Computed values

With r2SCAN+rVV10, we obtain for MnSr$_{2}$As$_{2}$ [Ibam] (remark: without LO-TO splitting) a highest zone-center phonon of 231 cm⁻¹.